[r²SCAN+rVV10] TiCl4 adsorbed on the clean, buckled-dimer Ge(100)-p(2×2) surface, not dissociated, surface concentration 0.78E14 cm-2: length of the shortest adsorbate-to-surface Ti-Ge bond = 2.60 Å, length of the shortest adsorbate-to-surface Cl-Ge bond = 2.44 Å, largest Δd(Ti-Cl) on adsorption = 0.251 Å